Calculated properties

[HSE06] pyrochlore-type In2Si2O7, In-site Pt (Pt_In), substituted fraction x = 1/8: substitutional energy = 4.23 eV
[HSE06] Ba3CaTa2O9 [P-3m1], Nb substituting for Ta, 1 in 6: computed largest Eg near the Fermi energy = 4.757 eV, computed highest occupied to lowest unoccupied eigenvalue gap = 4.757 eV
[PBEsol] Ta3C2 [R-3c, rhombohedral], (10-11) face, thickness t = 4.5 Å: E_vac − EF = 3.83 eV
[MS0] Bi5SbS3Te6, two-dimensional crystal (remark: doubtful): electron affinity (EA) = 4.39 eV
[HSE06] Hf2Zr5C7 [R-3m, rhombohedral], neutral Zr monovacancy (V_Zr) (site 1 of 3), 42-atom supercell, elemental reference states (remark: doubtful: it includes the strain energy of another functional's geometry): ΔEf = 10.88 eV
[GAM] ZrAu2Ga [Fm-3m, cubic], (110) face, thickness t = 4.6 Å: surface energy per unit area = 0.95 J/m²
[PBEsol] TaPt [Pmma, orthorhombic], (110) face, thickness t = 8.7 Å: density of states within about 0.2 eV of the Fermi energy = 0.790 states/eV per atom
[DD-RSH-CAM] CaAg2SnS4 [I-42m, tetragonal], neutral S on the Sn site (S_Sn), supercell of 32 atoms: computed largest Eg near the Fermi energy = 1.672 eV, computed highest occupied to lowest unoccupied eigenvalue gap = 1.672 eV
[MACE-MPA-0 (machine-learned potential)] tungstenite (WS2) [P6_3/mmc, hexagonal], S-site Si (Si_S), substituted fraction x = 1/16 (remark: doubtful: it includes the strain energy of another functional's geometry): substitutional energy = 2.86 eV
[r2SCAN] ZrNi2Al5 [I4/mmm, tetragonal], Zr-site Hf (Hf_Zr), substituted fraction x = 1/5: density of states within about 0.4 eV of the Fermi energy = 0.298 states/eV per atom
[HSE06] BaIn2Ga [Amm2, orthorhombic], (010) face, thickness t = 7.6 Å: density of states within about 0.2 eV of the Fermi energy = 0.525 states/eV per atom
[PBEsol+DMFT] MnN [I4/mmm, tetragonal], N-site O (O_N), substituted fraction x = 1/16: largest long-lived d-shell local moment in the paramagnetic state = 3.533 μB, largest instantaneous d-shell moment m_inst = 3.751 μB
[r2SCAN+D3(BJ)+SOC] YIrSi [Pnma]: density of states within about 0.4 eV of the Fermi energy = 0.372 states/eV per atom
[HSEsol] CdGePAs [Cc, monoclinic], (010) face, thickness t = 8.2 Å: electron affinity (EA) = 4.25 eV
[r2SCAN] La3PdAl3Si2 [P31m, trigonal], neutral interstitial N atom (N_i), 27-atom supercell, elemental reference states: ΔEf = -1.81 eV
[HSE06+D3] YI3 [R-3]: computed min. direct gap = 4.078 eV
[SevenNet-0 (machine-learned potential)] Cu2ZnHfS4 [P-42m, tetragonal]: C44 = 25.39 GPa, ν_VRH = 0.375, aggregate compressional wave velocity VP = 4.337 km s⁻¹, polycrystalline transverse sound velocity = 1.940 km s⁻¹, ΘD (elastic) = 239.3 K
[BEEF-vdW] YB2C2 [I4/mcm, tetragonal], Y-site Ta (Ta_Y), substituted fraction x = 1/8: density of states within about 0.4 eV of the Fermi energy = 0.170 states/eV per atom
[HSE06] TiSiSb [P4/nmm, tetragonal], (100) face, thickness t = 9.0 Å (remark: doubtful: it includes the strain energy of another functional's geometry): surface energy per unit area = 1.55 J/m²
[r2SCAN] Nb2CSb [R-3m, rhombohedral], (11-20) face, thickness t = 8.2 Å: average nearest-neighbor distance = 2.355 Å, film thickness measured between the outermost atomic centers = 7.078 Å, minimum interatomic distance = 2.106 Å
[TASK] ζ′-Au5Sn, Au-site Mn (Mn_Au) (next to 9 Au and 3 Sn), substituted fraction x = 1/20 (remark: doubtful): density of states within about 0.4 eV of the Fermi energy = 0.237 states/eV per atom, M_tot per cell = 4.92 μB
[vdW-DF-cx] K2TcF6 [P-3, trigonal], K-site Ba (Ba_K), substituted fraction x = 1/6 (remark: doubtful: the average over energy may be far from the value at the Fermi level itself, and can even change the other way): density of states within about 0.4 eV of the Fermi energy = 0.921 states/eV per atom
[optPBE-vdW] Ba3In2O4S2 [I4/mmm, tetragonal]: hole conductivity effective mass (directional harmonic mean) = 0.531 m_0
[r2SCAN] RuGa2 [Fddd], In substituting for Ga, 1 in 32: lattice parameter a = 4.746 Å, b = 8.213 Å, c = 8.706 Å, average distance from the dopant site to its 10 nearest neighbors = 2.741 Å, ΔV_atom/V_atom = 1.032 %